- IrInAs [F-43m, cubic]: r2SCAN with spin-orbit coupling mean spin-splitting energy ⟨ΔE⟩ at E_F (r²SCAN) 243 meV
- Ta₄C₃S₂ [R3m, rhombohedral]: r2SCAN with spin-orbit coupling mean spin-splitting energy ⟨ΔE⟩ at E_F (r²SCAN) 50 meV